Task: estimate the r²SCAN+rVV10 result for rhombohedral potassium indium zirconium oxide (KInZr₂O₆) [R-3, no. 148].
Answer: magnetic moment 0.00 μB per atom

Task: estimate the r²SCAN+rVV10 result for trigonal TaBS [P-3m1, no. 164].
Answer: spin polarisation of the current, negative for the minority spin 0.0 %

Task: estimate the r²SCAN result for orthorhombic bismuth molybdenum oxide (Bi₂MoO₆) [Cmce, no. 64].
Answer: density 8.41 g/cm³, energy above competing phases 59 meV/atom and cohesive energy 4.71 eV/atom
In experiments on Bi2MoO6 (γ, Pca21), the density is 8.26 g/cm³ (observed density).

Task: estimate the GGA-PBE result for hexagonal praseodymium cobalt oxide (PrCoO₃) [P6₃mc, no. 186].
Answer: density 6.89 g/cm³ and energy above competing phases 58 meV/atom
Experimentally, PrCoO3 (perovskite, Pnma) has a density of 7.575 g/cm³ (from unit-cell volume).